Computed values

| Compound | Symmetry | System | Functional | Remark | Result |
|---|---|---|---|---|---|
| reaction Ti(N(CH3)2)3(Cp)* → Ti(cyclo[CCHCHCHCH])(N(CH3)2)3* + H* on Si-terminated C54-TiSi2(111) precovered with 8.8 Cl per nm² | - | 1.82 nm² cell | r2SCAN+rVV10//rev-vdW-DF2 | the same calculation in rev-vdW-DF2 missed its lab check on clean surfaces' barriers; the surface itself rearranges; the layer rearranges into a lower form than its reference; an adsorbed state may be short-lived; counts from the reactant's rearranged layer; the top may be too high, as its layer is in a higher form than the reactant's; may include a further rebuilding of the surface | activation barrier from the adsorbed reactant 2.92 eV |
| bare Ni(111) substrate | - | ordered monolayer of the thiol C12H10S (R-SH → RS* + ½ H2, R = biphenyl-4-yl), 4.81 molecules per nm², 2 per cell | BEEF-vdW on rev-vdW-DF2 geometries | this kind of calculation missed its lab check; such changes were mostly too negative | change in work function on coating -1.83 eV |
| non-crystalline In–Ga–Zn oxide with [In]:[Ga]:[Zn] = 10:1:1 | - | In atom (bonded to 5 O; 3.49 Å from the defect) at interstitial H (charge -1; as H on metal; nearest metals In at 1.7 Å, Zn at 2.2 Å, Ga at 3.0 Å, In at 3.1 Å and In at 3.5 Å) | r2SCAN meta-GGA | such values missed their lab check, which had only other elements; a learned potential made the glass; usually not the lowest form at this charge; includes a lasting rearrangement of the glass | quadrupole coupling C_Q of ¹¹⁵In -296 MHz; field-gradient asymmetry η 0.81 |
| cubic strontium titanate | No. 221 | point defect Re_{Sr}, with the pure elements as reservoirs | HSE06 hybrid DFT | a hybrid suits this metal reservoir poorly; not checked against measurements | formation energy with Fermi level in mid gap 3.95 eV; most stable charge with Fermi level in mid gap 4 e; formation energy with Fermi level at valence band top (charge +4) -2.71 eV; formation energy with Fermi level at valence band top (charge +2) 2.11 eV; formation energy with Fermi level at valence band top (charge +1) 5.18 eV |
| Ru2Al3 | I4/mmm | Be migration by the vacancy mechanism, on Al's site, paired with a vacancy of Al | r2SCAN meta-GGA | not checked against measurements; activation energies built on it missed their lab check | migration barrier (within the (001) plane) 0.92 eV; upper bound on the migration barrier (in all three dimensions) 3.60 eV; top of the highest hop in which the guest moves (above the lowest guest-vacancy pair) 0.92 eV |
| amorphous In-Zn mixed oxide with a molar In-to-Zn ratio of 5:1 | - | O atom (bonded to 3 In; 3.09 Å from the defect) at interstitial H (charge -1; as H on metal; nearest metals In at 1.9 Å, In at 1.9 Å, In at 2.3 Å, In at 3.0 Å and Zn at 3.6 Å) | r2SCAN meta-GGA | not checked against measurements; a learned potential made the glass; usually not the lowest form at this charge; without the cell's charged background, about 0.2 eV higher per unit of positive charge; with the core hole its sign may differ | initial-state O 1s binding-energy shift (relative to its element's mean in the defect-free film) -0.37 eV; initial-state O 1s binding-energy shift (relative to the same atom without the defect) 0.14 eV |
| Ni2Si (dinickel silicide) | No. 62 | Mn in solid solution, rich limits set by the pure elements or spontaneous vacancies, ignoring other compounds | PBEsol on r2SCAN geometries | the same calculation in r2SCAN missed its lab check | equilibrium activation energy of diffusion by Ni vacancies, from its most stable site (Ni-rich) 3.35 eV; equilibrium activation energy of diffusion by Ni vacancies, from its most stable site (Si-rich) 1.56 eV |
| beta-silicon nitride | No. 176 | point defect Tc_{Si}, net spin 2 μB at charge +1 and 1 μB at charge 0 | HSE06 hybrid DFT | - | mass-weighted displacement ΔQ between the charge states (+1/0) 1.15 amu^½ Å; largest displacement of an atom between the charge states (+1/0) 0.09 Å |